Computed values

Compound & Symmetry & Theory & Remark & Result \\
\hline
orthorhombic Ru3 Ta1 & Pnma & r²SCAN & - & ε_2 at 0.5 eV excluding the intraband (Drude) term 144; ε_2 at 0.75 eV excluding the intraband (Drude) term 108; ε_2 at 1 eV excluding the intraband (Drude) term 69; ε_2 at 1.25 eV excluding the intraband (Drude) term 54; ε_2 at 1.5 eV excluding the intraband (Drude) term 52; ε_2 at 2 eV excluding the intraband (Drude) term 41 \\
monoclinic Mg1 Zr5 & Cm & r²SCAN & - & V/N 23.1 Å³/atom \\
trigonal At1 Bi1 Mg1 O6 & P312 & r2SCAN shifted to the HSE06 gap & - & refractive index perpendicular to the c axis at 589 nm 2.50; index of refraction for c-polarized light (589 nm) 2.25 \\
monoclinic Mg1 O24 P6 Zr4 & Pc & r²SCAN & - & computed band gap 5.16 eV \\
rhombohedral Au5 Ca2 Zn12 & R3̄m & r²SCAN & - & lightness in the CIE L*a*b* color space 88; a* 1; yellowness (b*) 4; chroma C* 4 \\
LaRh & P63/mmc & r²SCAN & metallic, and in good metals electrons carry most of the heat & electronic part of the thermal conductivity at room temperature derived from the electrical resistivity via the W–F law 33 W/(m K); K/G 3.29; compressional wave velocity 3.83 km s⁻¹; v_t 1.78 km s⁻¹; average sound velocity 2.01 km s⁻¹; Debye temperature T_D 205 K; lower limit of lattice thermal conductivity 0.48 W/(m K) \\
tetragonal Mo1 O6 Y2 & I4₁/acd & r²SCAN & - & shear modulus of elasticity 44.4 GPa; modulus of elasticity 119 GPa; Poisson's ratio ν 0.34; density 5.30 g cm⁻³; hydrostatic bulk modulus 123 GPa; A_U 1.1 \\
orthorhombic Al1 Fr2 Na1 Sb2 & Ibam & r2SCAN+rVV10 & - & V/N 37.5 Å³/atom \\
tetragonal Ca2 Pt4 Si3 Zn1 & P4̄m2 & r²SCAN & - & unscreened Drude plasma energy 4.66 eV; minimum Drude plasma frequency over polarization directions 3.52 eV; −ε_1/ε_2 at 633 nm 0.73; total solar absorptance of an opaque surface 36 %; visible light transmittance of a 10 nm film 37 %; interband ε_2 averaged over 800–2500 nm 39 \\
Sr3Ni4In2 & C2/m & r²SCAN & - & PDOS(E_F) of strontium 4d orbitals per eV per atom of Sr 0.39; PDOS(E_F) of nickel 3d orbitals per eV per atom of Ni 0.69; PDOS(E_F) of indium 5s orbitals per eV per atom of In 0.050; PDOS(E_F) of indium 5p orbitals per eV per atom of In 0.73 \\
K2AcUS4 & P2/m & r2SCAN+rVV10 & - & electron effective mass along [010] 0.35 m0; electron effective mass m* along a direction tilted 7° from the reciprocal axis a* 0.51 m0; electron effective mass m_e* at 7° from c 0.77 m0 \\
WPd12Ga3 & P4/mmm & r²SCAN & - & reflectance (λ = 450 nm) 62 %; reflectance (λ = 550 nm) 61 %; reflectance (λ = 633 nm) 65 %; reflectance (λ = 650 nm) 65 % \\